{"compound": "InGaZnO₄ (amorphous)", "system": "Ga atom (neighbours O at 1.84, 1.85, 1.86 and 1.88 Å; nearest metal Zn at 3.12 Å; 4.6 Å from the defect) at an O vacancy (charge +1; the missing O was bonded to 1 In and 3 Zn; nearest metals Zn at 1.9 Å, Zn at 2.0 Å, In at 2.2 Å, Zn at 2.4 Å and Ga at 3.4 Å)", "method": "r2SCAN meta-GGA", "remark": "a learned potential made the glass; it may ionize in a larger cell; this form is never the stable one in HSE06", "Ns↑ − Ns↓ in the atom's PAW sphere [electrons]": 0.007, "on-site p spin magnetisation within the PAW radius [electrons]": 0.003, "d component of the site-projected spin magnetisation (PAW sphere) [electrons]": 0.000}
{"compound": "amorphous indium gallium zinc oxide with an atomic ratio of In:Ga:Zn = 1:3:2", "system": "Zn atom (neighbours O at 1.90, 1.94 and 2.06 Å; H at 1.62 Å; nearest metal Ga at 2.99 Å; 1.62 Å from the defect) at interstitial H (charge 0; as H on metal; nearest metals Zn at 1.6 Å, In at 2.2 Å, Ga at 2.5 Å, Ga at 3.1 Å and Ga at 3.2 Å)", "method": "HSE06 on r2SCAN geometries", "remark": "a learned potential made the glass; the structure isn't a minimum in HSE06; this form is never the stable one in HSE06", "Ns↑ − Ns↓ in the atom's PAW sphere [electrons]": 0.007, "on-site p spin magnetisation within the PAW radius [electrons]": 0.021, "d component of the site-projected spin magnetisation (PAW sphere) [electrons]": 0.026}
{"compound": "Ga₂O₃ (amorphous)", "system": "Ga atom (neighbours O at 1.80, 1.82, 1.84 and 1.85 Å; nearest metal Ga at 2.83 Å; 2.65 Å from the defect) at interstitial H (charge 0; as H on metal; nearest metals Ga at 1.8 Å, Ga at 2.2 Å, Ga at 2.6 Å, Ga at 2.8 Å and Ga at 3.4 Å)", "method": "HSE06 on r2SCAN geometries", "remark": "a learned potential made the glass; this form is never the stable one in HSE06", "Ns↑ − Ns↓ in the atom's PAW sphere [electrons]": -0.001, "on-site p spin magnetisation within the PAW radius [electrons]": -0.002, "d component of the site-projected spin magnetisation (PAW sphere) [electrons]": 0.000}